DFT results

[HSE06] WMoCr2C2 (Pm): DOS within ~0.2 eV of E_F = 0.506 states/eV per atom, modulus of rigidity (Hill average) = 167.0 GPa, E_Hill = 428.1 GPa, ν (Hill average) = 0.282, polycrystalline P-wave velocity = 7.283 km/s, polycrystalline shear wave velocity = 4.014 km/s
[r2SCAN] Ti2Cu4Ni2B (I4/mmm), keeping the Ti2Rh4Ni2B lattice: DOS within ~0.2 eV of E_F = 0.879 states/eV per atom, spin polarization P close to the Fermi level = 32.08 %, maximum atom-resolved spin moment = 1.017 μ_B
[v2-sregTM] VTaSiC3 (P3m1), uniaxially strained by +1% along [1-100]: DOS within ~0.2 eV of E_F = 0.463 states/eV per atom
[HSE06+D3(BJ)] Ta2WS4Se2 (P3m1): DOS within ~0.2 eV of E_F = 0.457 states/eV per atom
[LDA] BaAu2Al2 (C2/m), at 0.5 GPa: DOS within ~0.2 eV of E_F = 0.646 states/eV per atom
[r2SCAN] Sr2MgGa2As4 (C2/m), strained +1.5% in shear between [100] and [010]: DOS within ~0.2 eV of E_F = 0.079 states/eV per atom, ΔE vs. the undeformed cell = 0.388 meV atom⁻¹, σ_shear = 0.344 GPa
[PBEsol] MnPt7 (I4/mmm), on the lattice of TiPt7: DOS within ~0.2 eV of E_F = 1.100 states/eV per atom, spin polarization P close to the Fermi level = 22.86 %, maximum atom-resolved spin moment = 3.668 μ_B
[LDA+SOC] Fe5Pb (P-3m1): DOS within ~0.2 eV of E_F = 0.776 states/eV per atom, maximum atom-resolved spin moment = 2.446 μ_B, largest magnitude of the atomic orbital moment μ_L = 0.085 μ_B
[HSE06] Pd6Pt (C2/m): DOS within ~0.2 eV of E_F = 1.266 states/eV per atom
[vdW-DF-cx] Cr3Fe (P6_3/mmc): DOS within ~0.2 eV of E_F = 1.935 states/eV per atom
[WC] NiCu (P3m1), at 8 GPa: DOS within ~0.2 eV of E_F = 1.114 states/eV per atom, mean carrier speed at the Fermi energy = 2.546 10⁵ m/s, spin polarization P close to the Fermi level = -58.07 %, maximum atom-resolved spin moment = 0.412 μ_B
[rev-vdW-DF2] HgMnH6 (C2/m): DOS within ~0.2 eV of E_F = 0.152 states/eV per atom, spin polarization P close to the Fermi level = -50.26 %, maximum atom-resolved spin moment = 2.806 μ_B
[MGGAC] Cr8Al (I4/mmm): DOS within ~0.2 eV of E_F = 0.689 states/eV per atom
[r2SCAN] ReRu3Co2 (Amm2), keeping the MnRu3Co2 lattice: DOS within ~0.2 eV of E_F = 0.884 states/eV per atom
[r2SCAN] W2Ru5Co (Amm2) (remark: doubtful: the average over energy may be far from the value at the Fermi level itself, and can even change the other way): DOS within ~0.2 eV of E_F = 0.836 states/eV per atom
[r2SCAN] Au2CuSn (Fm-3m): DOS within ~0.2 eV of E_F = 0.257 states/eV per atom, mean carrier speed at the Fermi energy = 9.742 10⁵ m/s